At the r2SCAN+rVV10 level, orthorhombic Hg₂CdTeSe₂ (#36) shows a vibrational free energy at 50 K of 16 meV/atom, a vibrational free energy at 100 K of 5 meV/atom, a vibrational free energy at 200 K of -30 meV/atom, a vibrational free energy at 298 K of -76 meV/atom, a vibrational free energy at 600 K of -264 meV/atom and a vibrational free energy at 1000 K of -573 meV/atom.